{"formula": "(100) BaAu2InSn surface", "sg": "No. 119", "case": "6.9 Å thin film", "xc": "HSEsol", "computed band-gap energy [eV]": 0.00}
{"formula": "Ni4Cu5", "sg": "No. 139", "xc": "PBEsol+DMFT", "computed band-gap energy [eV]": 0.00}
{"formula": "(10-10) TiNbFe4 surface", "sg": "No. 164", "case": "12.1 Å thin film", "xc": "r²SCAN", "remark": "doubtful", "computed band-gap energy [eV]": 0.00}
{"formula": "Ba2Au5Sb3", "sg": "No. 115", "xc": "HSE06", "computed band-gap energy [eV]": 0.00}
{"formula": "K2PdZnCdCl8", "sg": "No. 8", "xc": "rev-vdW-DF2", "computed band-gap energy [eV]": 1.48}
{"formula": "Ce4Cu3PtIn2", "sg": "Amm2", "xc": "HSE06", "computed band-gap energy [eV]": 0.00}
{"formula": "BaSrZn6In", "sg": "No. 156", "xc": "HSE06", "computed band-gap energy [eV]": 0.00}
{"formula": "(110) Y5PdAl4 surface", "sg": "No. 123", "case": "7.5 Å thin film", "xc": "HSE06", "computed band-gap energy [eV]": 0.00}
{"formula": "(110) Mg2PtSn surface", "sg": "No. 123", "case": "8.9 Å thin film", "xc": "PBEsol", "computed band-gap energy [eV]": 0.00}
{"formula": "Fe2Pt", "case": "(001) film, about 11 Å thick, with Co for the outermost Fe", "xc": "HSE06", "computed band-gap energy [eV]": 0.00}
{"formula": "(010) Pb3CdSnTe5 surface", "sg": "No. 8", "case": "9.0 Å thin film", "xc": "PBEsol", "computed band-gap energy [eV]": 0.82}
{"formula": "PtNiCu2", "sg": "No. 99", "xc": "r²SCAN", "computed band-gap energy [eV]": 0.00}
{"formula": "ordered Al0.4Ga0.6P", "sg": "No. 44", "xc": "r²SCAN", "computed band-gap energy [eV]": 1.88}
{"formula": "(11-20) NaLuSe2 surface", "sg": "No. 166", "case": "6.0 Å thin film", "xc": "r²SCAN", "computed band-gap energy [eV]": 1.86}
{"formula": "Nb2CrMn", "sg": "Fm-3m", "case": "(110) surface, 4.3 Å film", "xc": "LDA", "computed band-gap energy [eV]": 0.00}
{"formula": "anti-ReO3-type sodium nitride", "xc": "HSE06", "computed band-gap energy [eV]": 0.00}